Simulation summary

## As substituting for Si at the coincidence interface of tetragonal MoSi$_{2}$(110) with bilayer graphene, one solute atom per 0.71 nm², matched at 4:13 surface cells, rotated by 13.9°, graphene strained by 2.1% and 1.8%
r²SCAN+rVV10 results
remark: not checked against measurements; an idealized interface, with no sites tried inside the graphene
free-surface segregation energy (substitutional, bulk MoSi$_{2}$ reference, solute on the MoSi$_{2}$ fracture face, negative = binding): -0.80 eV

## F-43m AlAs containing 6.8×10²⁰ cm⁻³ of C_Al defects (3.12% of Al sites), periodic array of neutral dopants, at the undoped r2SCAN lattice, no spin-orbit coupling
TASK on r²SCAN geometries results
remark: not checked against measurements
magnetic moment per dopant atom: 0.93 μB
μ(C): 0.15 μB
magnetic moment on the ligands of C: 0.18 μB

## Hf$_{2}$Si$_{2}$O$_{5}$N$_{2}$ glass, reaction Si-O + HBr → Si-Br + H-O of one molecule with one Si-O bond, at one 1.64 Å bond picked for a low transition state, with the attacked Si bonded to 4 O, and the leaving O to 2 Si at an angle of 135° to the bond
r²SCAN+rVV10 results
remark: a learned potential made the glass; the molecule splits at another bond first
calculated E$_{g}$ (supercell, Γ, product state): 3.31 eV

## InGaZnO$_{4}$ (P2/m, no. 10), (Sn$_\text{Ga}$ + Vac$_\text{In}$) complex, with its cations ordered, on the In site with 6 O neighbours at a mean 2.19 Å, net spin 2 μB at charge +2 and 1 μB at charge +1
HSE06 hybrid DFT results
remark: the same atoms are lower as another defect; such values missed their lab check
effective vibrational quantum ħΩ at charge +2 along the generalized coordinate Q between charge states +2 and +1: 27 meV
Franck–Condon shift d$_{FC}$ in charge state +1, from the geometry of charge state +2: 1.20 eV
dimensionless Huang–Rhys coupling constant S for the defect relaxing in charge state +1 from its charge +2 geometry: 33
effective vibrational quantum ħΩ at charge +1 along the generalized coordinate Q between charge states +2 and +1: 32 meV
spectral width of the emission at T = 0 K (e⁻ capture, initial q = +2): 0.50 eV

## Si–O scission in Si(OH)$_{2}$F-OH by H$_{2}$PO$_{4}$⁻(aq), 3 further explicit waters, etchant at 1 mol/L, associative path
ωB97M-V/SMD//B3LYP-D4 results
remark: this method missed its lab check
Gibbs free energy of the reactant complex relative to the separated reactants at 25 °C: -1.2 kJ mol⁻¹
ΔG$_{TS1}$ relative to the sum of the isolated reactants (Si–O bond making, T = 25 °C): 19.9 kJ mol⁻¹
Gibbs free energy of the intermediate (adduct) relative to the separated reactants at 25 °C: 8.2 kJ mol⁻¹
Gibbs free energy of TS2 (Si–O bond cleavage with H transfer) relative to the separated reactants at 25 °C: 30.5 kJ mol⁻¹
G$_{rel}$ of the product complex (25 °C, reference: infinitely separated reactants): -1.4 kJ mol⁻¹

## non-crystalline In–Ga–Zn oxide with [In]:[Ga]:[Zn] = 3:1:1, In atom (bonded to 5 O; 3.82 Å from the defect) at an O vacancy (charge 0; the missing O was bonded to 2 In, 1 Ga and 1 Zn; nearest metals Ga at 1.4 Å, In at 2.0 Å, In at 2.2 Å, Zn at 2.6 Å and Ga at 3.2 Å)
HSE06 on r²SCAN geometries results
remark: such values missed their lab check, which had only other elements; a learned potential made the glass; it may ionize in a larger cell; the sign means little, as η is near 1
C_Q(¹¹⁵In): 314 MHz

## baddeleyite-type HfO$_{2}$, (Nb$_\text{Hf}$ + S$_\text{O}$) complex, charge -1, spin 1, on the O site with 3 Hf at a mean 2.08 Å, about C1 symmetry, nucleus: Nb with 6 O at 2.16 to 2.25 Å and 1 S at 2.34 Å, part of the defect and with the most spin
HSE06 hybrid DFT results
remark: not checked against measurements
C$_{Q}$(⁹³Nb): 66.7 MHz
EFG asymmetry parameter η: 0.12

## GaP (F-43m, no. 216), in shear on (111) along [1-10], other stresses relaxed
r2SCAN meta-GGA results
remark: not checked against measurements
shear strain (engineering) at peak stress: 31.5 %

## antipolar orthorhombic HfO$_{2}$ (space group Pbca) with an anion-site N fraction of 3.12% and a compensating O-site vacancy fraction of 1.56%, clamped to the polar phase's (111) plane at -2% biaxial strain, in its own lowest orientation, Hf32O61N2 cell
r2SCAN meta-GGA results
remark: not checked against measurements
minimum pseudocubic lattice parameter: 4.973 Å
median of the three pseudocubic lattice parameters: 5.053 Å
longest cell edge in the pseudocubic setting: 5.191 Å

## Ta (Im-3m, no. 229), iridium hopping between interstitial positions
RPBE on r²SCAN geometries results
remark: not checked against measurements; activation energies built on it missed their lab check
barrier to long-range 3D migration: 0.13 eV

## amorphous gallium zinc oxide with an atomic Ga:Zn ratio of 2:1, O atom (bonded to 3 Ga and 1 Zn; to 2 Ga and 1 Zn without the defect; 3.07 Å from the defect) at an O vacancy holding one H (charge +1; as H on metal; the missing O was bonded to 2 Ga and 1 Zn; nearest metals Ga at 1.7 Å, Zn at 1.8 Å, Ga at 3.0 Å, Zn at 3.3 Å and Ga at 3.5 Å)
HSE06 on r²SCAN geometries results
remark: such values missed their lab check; a learned potential made the glass
¹⁷O C_Q: 2.50 MHz

## β-Ga$_{2}$O$_{3}$ (C2/m, no. 12), (Be$_\text{Ga}$ + C$_\text{O}$) complex, charge 0, spin 1/2, on the Ga site with 4 O at a mean 1.84 Å and the O site with 3 Ga at a mean 1.87 Å, about C1 symmetry, nucleus: Ga with 4 O at 1.92 to 2.19 Å and 1 C at 1.99 Å, 1.99 Å from the atom with the most spin
HSE06 hybrid DFT results
remark: this charge is never the stable one; the isotropic part lacks core polarization
smallest-magnitude principal value of the ⁶⁹Ga hyperfine tensor: -57.9 MHz
intermediate-magnitude principal value of the ⁶⁹Ga hyperfine tensor: -74.2 MHz
largest-magnitude principal value of the ⁶⁹Ga hyperfine tensor: -76.6 MHz